Simulation summary

## clean Ge(111)-(2×2) adatom reconstruction, reaction SiF4(g) → SiF3* + F* (dissociative adsorption; SiF3 goes to the Ge rest atom and F to the Ge adatom) at an adatom and the nearest rest atom (bare Ge and bare Ge), 1.66 nm² cell
HSE06-D3(BJ)//r2SCAN+rVV10 results
remark: r2SCAN+rVV10 missed its lab check on barriers; a higher saddle may lie on the way
Ea from the adsorbed state: 0.68 eV
transition-state energy relative to the separated reactants: 0.39 eV
ΔE‡_rev: 0.60 eV
overall activation energy, largest rise from any state to a later one: 0.68 eV

## α-cristobalite SiO2(101) with 4.9 single silanols per nm², reaction O-H* + VO(OiPr)3 → O-V(OH)(OiPr)3* (addition across a double bond), 1.63 nm² cell
HSE06-D3(BJ)//r2SCAN+rVV10 results
remark: not checked against measurements
Ea from the adsorbed state: 1.27 eV
transition-state energy relative to the separated reactants: -0.13 eV
ΔE‡_rev: 0.43 eV
overall activation energy, largest rise from any state to a later one: 1.27 eV

## (2×1) Si(100) with one hydrogen atom chemisorbed on each atom of the surface dimers, etch step (*Si)2(*SiH)SiI + I2(g) → (*Si)(*SiH)SiI2 + *SiI (I2 breaking the Si-Si back bond), 1.18 nm² cell
HSE06-D3(BJ)//r2SCAN+rVV10 results
remark: r2SCAN+rVV10 missed its lab check on barriers; a lower path may exist
Ea (from the adsorbed state): 1.60 eV
transition-state energy relative to the separated reactants: 1.01 eV
backward activation energy Ea,b: 0.76 eV
overall activation energy (maximum energy increase from any state to any subsequent state): 1.60 eV

## β-Si₃N₄(0001) surface with 6.0 NH₂/nm² and 6.0 NH/nm², reaction N-H* + SbCl3 → N-SbCl2* + HCl (first ligand exchange), 1.50 nm² cell
r2SCAN+rVV10 results
remark: this method missed its lab check on barriers; a higher saddle may lie on the way; no saddle was found
Ea from the adsorbed state: 1.65 eV